Simulation summary

Sr2B2S5 in P1, Ba-on-Sr substitution (8-fold site), 1 out of 8
functional: HSE06 hybrid DFT
substitutional energy: -0.09 eV

CdSbP in C2, Sn-on-Sb substitution, 1 out of 8
functional: DFT-LDA
remark: doubtful: it includes the strain energy of another functional's geometry
substitutional energy: 0.61 eV

1T-TiS2, Au-on-Ti substitution, 1 out of 9
functional: r2SCAN+SOC
remark: doubtful: it includes the strain energy of another functional's geometry
substitutional energy: 5.86 eV

Mo4AlGeC2 in P-6m2, Sb substituting for Ge, 1 in 4
functional: DFT (PBEsol)
substitutional energy: 0.90 eV

Ca2Pt3Sn in R-3m, Pd-on-Pt substitution, 1 out of 12
functional: HSE06 hybrid DFT
remark: doubtful: it includes the strain energy of another functional's geometry
substitutional energy: 0.20 eV

AgTeO3 in P21/m, Bi-on-Te substitution (6-fold site), 1 out of 8
functional: DFT (PBEsol)
substitutional energy: 1.16 eV

YCuAs2 in C2/m, Sb-on-As substitution (4-fold site), 1 out of 16
functional: r2SCAN+rVV10
remark: doubtful: the cells may differ in a second way, such as a distortion that only some of them made, so their differences needn't come from the stated change
substitutional energy: 0.80 eV

NbMo3Se4Te4 in P3m1, In-on-Mo substitution (next to 6 Se), 1 out of 9
functional: rVV10
substitutional energy: 2.58 eV

La2Pd4Ga3Al in C222, Pt-on-Pd substitution (site 1 of 3), 1 out of 12
functional: optB88-vdW
remark: doubtful: it includes the strain energy of another functional's geometry
substitutional energy: -0.30 eV

ZrP in R3m, S substituting for P (site 2 of 2), 1 in 14
functional: r2SCAN+SOC
substitutional energy: -0.32 eV

BeAg2GeS4 in I-4, Bi substituting for Ge, 1 in 4
functional: r2SCAN+D3(BJ)
remark: doubtful: it includes the strain energy of another functional's geometry
substitutional energy: 1.70 eV

Ba2Sn3S8 in C2/m, Br-on-S substitution (site 2 of 3), 1 out of 16
functional: GAM
remark: doubtful: it includes the strain energy of another functional's geometry
substitutional energy: -0.53 eV

Y2Pd3ZnSi4 in P-4m2, Au-on-Pd substitution (4-fold site), 1 out of 12
functional: r2SCAN meta-GGA
substitutional energy: 0.74 eV

L12 TiPt3, Cr-on-Ti substitution, 1 out of 8
functional: MACE-MPA-0 (machine-learned potential)
substitutional energy: 2.27 eV

CaCo2SiGe in I4mm, Zn substituting for Si, 1 in 5
functional: r2SCAN meta-GGA
substitutional energy: 1.75 eV

CaTeO4 in P2/c, Mg-on-Ca substitution, 1 out of 8
functional: r2SCAN+D3(BJ)-ATM
substitutional energy: 1.48 eV

MgSc3Ru2 in P4/mmm, Ir substituting for Ru, 1 in 8
functional: r2SCAN+rVV10
substitutional energy: -1.10 eV

stannite Cu2ZnGeS4, Ir-on-Zn substitution, 1 out of 4
functional: r2SCAN meta-GGA
substitutional energy: 2.87 eV

HfZrNb2N4 in P-6m2, B-on-N substitution (next to 3 Nb and 3 Zr), 1 out of 16
functional: r2SCAN meta-GGA
substitutional energy: 2.22 eV

MoCu in P4/mmm, W-on-Mo substitution, 1 out of 16
functional: HSE06 hybrid DFT
substitutional energy: 0.33 eV

In3AlN4 in P3m1, Zn substituting for In (site 1 of 6), 1 in 18
functional: r2SCAN meta-GGA
substitutional energy: 1.23 eV

TiVCl6 in C2/m, Cd-on-vanadium substitution, 1 out of 4
functional: HSE06+D3(BJ)
remark: doubtful: it includes the strain energy of another functional's geometry
substitutional energy: 2.16 eV

HfVSi2O7 in C2, F-on-O substitution (site 1 of 4), 1 out of 21
functional: r2SCAN meta-GGA
substitutional energy: 3.19 eV

Ti4AuZn in P4/mmm, Zr-on-Ti substitution (next to 8 Ti and 4 Zn), 1 out of 16
functional: r2SCAN+SOC
substitutional energy: 0.11 eV